When Hf3TiN (Pm-3m) is calculated with r2SCAN, the states at the Fermi level is 0.56 per eV per atom. We ran r2SCAN on ZrHfMg (I4mm, no. 107) and found that its interband ε2 (3 eV) is 18 and its interband ε2 (5 eV) is 7.6. We ran r2SCAN+rVV10 on CsKSiSe3 (C2/m) and found that its distance to the next valence band is 0.00 eV. We ran r2SCAN+SOC on low-temperature Ag7PS6 argyrodite and found that its valence spin splitting is 0.00 meV, its valence spin splitting coefficient α is 0.11 eV Å and its conduction spin splitting is 0.00 meV. We ran r2SCAN on AlCo2Ho2 (Immm, no. 71) (remark: 4f levels left out) and found that its theoretical band gap is 0.00 eV. When Lu2EuSe4 (Pnma, no. 62) is calculated with r2SCAN+rVV10, the mean electron effective mass is 0.51 electron masses. When Au5CuLa6 (Immm, no. 71) is calculated with r2SCAN, the mean Bader charge (La) is 1.45 e, the mean Bader charge (Cu) is -1.08 e and the mean Bader charge (Au) is -1.53 e. When PuTl2I4Br2 (C2/m, no. 12) is calculated with r2SCAN+rVV10 shifted to the HSE06 gap, the theoretical onset above band gap is 0.32 eV, the onset of direct absorption at 10 per μm is 2.17 eV, the direct absorption at 589 nm is 9.5 per μm and the efficiency of an ideal solar cell 0.5 μm thick by direct absorption is 23.3 %. We ran r2SCAN+rVV10 on OsLi3Br8 (C222, no. 21) and found that its electron density of states mass is 2.7 m_e, its effective density of conduction states at 300 K is 1.1e+20 per cm³, its distance to the next conduction band of its spin is 0.14 eV, its hole mass is 2.3 m_e, its hole density of states mass is 4.6 m_e and its effective density of valence states at 300 K is 2.5e+20 per cm³. We ran r2SCAN+rVV10 on recoil-free γ-ray resonance absorption by europium-151 in BiAgEu (P6_3/mmc, no. 194) and found that its isomer shift against EuF3 (Eu) is -11.4 mm/s, its quadrupole coupling (Eu) is 1.37 mm/s, its field gradient Vzz (Eu) is 1.09 ×10²¹ V/m² and its field gradient's asymmetry (Eu) is 0.00. When GaLiBr3 (P2_1/m, no. 11) is calculated with r2SCAN+rVV10, the electrons per atom (filled shells, Ga 4s) is 1.1, the band centre from the valence band top (filled shells, Ga 4s) is -5.93 eV, the electrons per atom (filled shells, Ga 4p) is 1.7, the electrons per atom (filled shells, Br 4p) is 5.4 and the band centre from the valence band top (filled shells, Br 4p) is -1.90 eV. When K2S5 (P2_12_12_1, no. 19) is calculated with HSE06, the theoretical band gap is 2.67 eV. We ran r2SCAN+U on LiMnVO4 (Cmcm) and found that its electrons per atom (filled shells, Mn 3d) is 5.1, its band centre from the valence band top (filled shells, Mn 3d) is -2.31 eV, its electrons per atom (filled shells, V 3d) is 2.9, its band centre from the valence band top (filled shells, V 3d) is -4.39 eV, its electrons per atom (filled shells, O 2p) is 5.0 and its band centre from the valence band top (filled shells, O 2p) is -3.57 eV. We ran r2SCAN on Rh2BaGeP (I4mm, no. 107) and found that its mean interband ε2 from 800 to 2500 nm is 18. We ran r2SCAN+U+rVV10 on RhFe2Cl8 (Cm, no. 8) and found that its energy above hull is 110 meV/atom and its density is 3.04 g/cm³. We ran r2SCAN on PtCa3Sr (Cm, no. 8) and found that its nearest neighbours (Ca–Pt) is 2.94 Å and its nearest neighbours (Sr–Pt) is 3.07 Å.